First-principles data

When the W interstitial (W$_\text{i}$) in monoclinic HfO$_{2}$ [P2$_{1}$/c] (charge +3, spin 1/2, about C1 symmetry, nucleus: W with 7 O at 2.03 to 2.28 Å and 1 Hf at 2.52 Å, part of the defect and with the most spin) is calculated with DD-PBE0 on HSE06 geometries, the net spin on the atom (in its Voronoi cell) is 0.615 electrons.
We ran r2SCAN on HSE06 geometries on Ga on Si's site next to Sn on Si's site in diamond cubic Si [Fd-3m] (charge 0, spin 1/2, about C3v symmetry, nucleus: Si with 4 Si at 2.35 to 2.36 Å, 3.87 Å from the atom with the most spin, mean of 3 alike) (remark: probably depends on the cell's size) and found that its net spin on the atom (in its Voronoi cell) is 0.025 electrons.
We ran PBEsol on HSE06 geometries on a Sc substitutional on Si (ScSi) in alpha-quartz SiO$_{2}$ (charge 0, spin 1/2, about C1 symmetry, nucleus: Si with 4 O at 1.60 to 1.63 Å, 4.17 Å from the atom with the most spin) (remark: HSE06, which gave the structure, may spread the hole too far) and found that its net spin on the atom (in its Voronoi cell) is 0.000 electrons.
We ran PBEsol on HSE06 geometries on the O-Mg pair (ON–MgSi) in β-Si$_{3}$N$_{4}$ [P6$_{3}$/m] (charge 0, spin 1/2, on the N site with 3 Si at a mean 1.74 Å, about C1 symmetry, nucleus: Si with 4 N at 1.72 to 1.74 Å, 1.74 Å from the atom with the most spin, the lower in isotropic coupling's size of 2 such) and found that its net spin on the atom (in its Voronoi cell) is 0.006 electrons.
When the O interstitial (O$_\text{i}$) in 4H-SiC (4H polytype, charge -1, spin 1/2, about Cs symmetry, nucleus: C with 4 Si at 1.86 to 1.87 Å, 1.86 Å from the atom with the most spin, mean of 2 alike) is calculated with r2SCAN on HSE06 geometries (remark: this charge is never the stable one; probably depends on the cell's size), the net spin on the atom (in its Voronoi cell) is 0.028 electrons.
When a silicon–nitrogen divacancy (VSi–VN) in sinoite (Si$_{2}$N$_{2}$O) (charge 0, spin 1/2, about C1 symmetry, nucleus: Si with 1 O at 1.62 Å and 3 N at 1.72 to 1.74 Å, 4.26 Å from the atom with the most spin) is calculated with DD-PBE0 on HSE06 geometries, the net spin on the atom (in its Voronoi cell) is 0.000 electrons.